First-principles data

intermetallic Zr<sub>2</sub>NbAl [P4<sub>2</sub>/mmc] | r2SCAN | theoretical density: 6.32 g/cm³ | signed distance to the hull of all other phases (positive above): 113 meV per atom | E<sub>coh</sub>: 5.54 eV/atom | density of states at the Fermi level: 1.16 per eV per atom
Pd3C2 [P-1] | r2SCAN | theoretical density: 8.70 g/cm³ | signed distance to the hull of all other phases (positive above): 97 meV per atom | E<sub>coh</sub>: 5.41 eV/atom | density of states at the Fermi level: 0.83 per eV per atom
Ag7Zn7Fe3GaO3F27 [P3] | r2SCAN | theoretical density: 5.57 g/cm³ | signed distance to the hull of all other phases (positive above): 29 meV per atom | E<sub>coh</sub>: 3.75 eV/atom
TaCo<sub>3</sub>CuAs<sub>4</sub> (tantalum cobalt copper arsenide) [P4/nmm] | r2SCAN+rVV10 | theoretical density: 9.22 g/cm³ | signed distance to the hull of all other phases (positive above): 326 meV per atom | E<sub>coh</sub>: 4.40 eV/atom | density of states at the Fermi level: 0.49 per eV per atom
TiVN<sub>2</sub> (titanium vanadium nitride) [R-3m] | r2SCAN | theoretical density: 5.68 g/cm³ | signed distance to the hull of all other phases (positive above): 27 meV per atom | E<sub>coh</sub>: 6.36 eV/atom | density of states at the Fermi level: 0.12 per eV per atom
Y2ScZrO5N [P-6m2] | r2SCAN | theoretical density: 4.91 g/cm³ | signed distance to the hull of all other phases (positive above): 32 meV per atom | E<sub>coh</sub>: 7.18 eV/atom
TaSiN3 [P63/mmc] | r2SCAN | theoretical density: 8.18 g/cm³ | signed distance to the hull of all other phases (positive above): 311 meV per atom | E<sub>coh</sub>: 6.36 eV/atom | density of states at the Fermi level: 0.04 per eV per atom
spinel HgIn<sub>2</sub>S<sub>4</sub> | r2SCAN+rVV10 | theoretical density: 5.74 g/cm³ | signed distance to the hull of all other phases (positive above): -32 meV per atom | E<sub>coh</sub>: 3.26 eV/atom; vs experiment: density = 5.79 g/cm³ (spinel, directly measured density)